Y3AlO6 (yttrium aluminum oxide) [R3], -3.6% [11-20] uniaxial strain; PET-MAD-S 1.6 (machine-learned potential); strain energy: 10.16 meV atom⁻¹; uniaxial tensile stress (negative in compression): -6.737 GPa
D023 Al3Hf [I4/mmm], under biaxial strain of +1% in the (110) plane; PET-OMat-S (machine-learned potential); strain energy: 2.338 meV atom⁻¹; mean in-plane stress σ∥ (positive = tensile): 2.182 GPa
ordered ZnS0.5Se0.5 [P3m1], -0.75% [0001] uniaxial strain; GGA-PBEsol; strain energy: 0.459 meV atom⁻¹; uniaxial tensile stress (negative in compression): -0.845 GPa
LiNO3 [R-3c], +1% [11-20] uniaxial strain; PET-MAD-S 1.6 (machine-learned potential); strain energy: 0.297 meV atom⁻¹; uniaxial tensile stress (negative in compression): 0.950 GPa
SrPbHf2O6 (strontium lead hafnium oxide) [Pmm2], under biaxial strain of -3% in the (001) plane; GGA-PBE (remark: doubtful); strain energy: 21.60 meV atom⁻¹
BiSb7Te12 [R3m], under biaxial strain of +2% in the (0001) plane; PBE+D3; strain energy: 5.680 meV atom⁻¹; mean in-plane stress σ∥ (positive = tensile): 1.356 GPa
BiAgPCl, 2D sheet, ε_biax = +1% in plane; LDA; strain energy: 1.221 meV atom⁻¹; mean in-plane 2D stress (positive = tensile): 0.585 N/m
YGe2SbTe5 [P3m1], under biaxial strain of +1.5% in the (0001) plane; rev-vdW-DF2; strain energy: 3.098 meV atom⁻¹; mean in-plane stress σ∥ (positive = tensile): 1.091 GPa
Zr3Al3C5 (zirconium aluminum carbide) [P63/mmc], under biaxial strain of -1.5% in the (10-10) plane; PET-OMat-S (machine-learned potential); strain energy: 7.258 meV atom⁻¹; mean in-plane stress σ∥ (positive = tensile): -6.469 GPa
OsSnO (osmium tin oxide) [Pmn21], under biaxial strain of +1.2% in the (001) plane; MACE-MPA-0+D3(BJ) (machine-learned potential); strain energy: 2.247 meV atom⁻¹; mean in-plane stress σ∥ (positive = tensile): 1.958 GPa
Ru-Rh-Co-Al compound Ru4RhCoAl6 [P4mm], under biaxial strain of +2.25% in the (001) plane; GGA-PBE; strain energy: 14.64 meV atom⁻¹; mean in-plane stress σ∥ (positive = tensile): 7.367 GPa
NbSSe, 2D sheet, uniaxially strained in-plane by +4.5%, normal to a shortest lattice vector, remaining dimensions unchanged; CHGNet 0.3.0 (machine-learned potential); strain energy: 9.831 meV atom⁻¹; 2D uniaxial stress σ (positive in tension): 2.182 N/m
Ru-Ir compound Ru3Ir5 [Amm2], under biaxial strain of +1.2% in the (001) plane; PET-OMat-S (machine-learned potential); strain energy: 7.592 meV atom⁻¹; mean in-plane stress σ∥ (positive = tensile): 6.980 GPa
Fe-Co-Ni compound FeCoNi [Imm2], +1% [010] uniaxial strain; PET-OMat-S (machine-learned potential); strain energy: 0.388 meV atom⁻¹; uniaxial tensile stress (negative in compression): 1.125 GPa
Li2HfO3 (lithium hafnium oxide) [C2/m], under biaxial strain of +2% in the (001) plane; GGA-PBEsol; strain energy: 8.335 meV atom⁻¹; mean in-plane stress σ∥ (positive = tensile): 6.046 GPa
ordered InAs0.8Sb0.2 [I-4m2], applied [100]–[001] shear of +2.25%; GGA-PBEsol; strain energy: 1.476 meV atom⁻¹; shear stress σs: 0.719 GPa
Zr2SnPtS8 (zirconium tin platinum sulfide) [C2/m], +2.4% biaxial strain in (100), no Poisson relaxation; PET-OMAD-S (machine-learned potential); strain energy: 7.140 meV atom⁻¹; mean in-plane stress σ∥ (positive = tensile): 2.104 GPa
Al-Cu compound AlCu [R-3m], +1.5% [0001] uniaxial strain, lateral dimensions fixed; EAM (force field); strain energy: 2.115 meV atom⁻¹; uniaxial tensile stress (negative in compression): 3.438 GPa
CdHgAsI [R3m], -1% biaxial strain in the (0001) plane; LDA; strain energy: 2.315 meV atom⁻¹; mean in-plane stress σ∥ (positive = tensile): -1.136 GPa
Ag2Cu3Se4 (silver copper selenide) [P-43m], +1.6% biaxial strain in (001), no Poisson relaxation; SevenNet-l3i5 (machine-learned potential); strain energy: 3.653 meV atom⁻¹; mean in-plane stress σ∥ (positive = tensile): 1.570 GPa
Bi3SbS2Te4 [Cm], applied [100]–[010] shear of +1.12%; PET-OMat-S (machine-learned potential) (remark: doubtful: it relaxed to a cell whose proportions differ from the given one's by over 8%); strain energy: -0.026 meV atom⁻¹; shear stress σs: -0.002 GPa
La3TaO7 [Cmmm], +0.5% biaxial strain in the (001) plane; MACE-MPA-0 (machine-learned potential); strain energy: 0.507 meV atom⁻¹; mean in-plane stress σ∥ (positive = tensile): 1.036 GPa
ScCu2InO4 (scandium copper indium oxide) [C2/m], +3.6% biaxial strain in (100), no Poisson relaxation; PBE+U; strain energy: 25.32 meV atom⁻¹; mean in-plane stress σ∥ (positive = tensile): 7.540 GPa
cadmoselite (CdSe), -1.5% [0001] uniaxial strain; GGA-PBEsol; strain energy: 1.232 meV atom⁻¹; uniaxial tensile stress (negative in compression): -0.872 GPa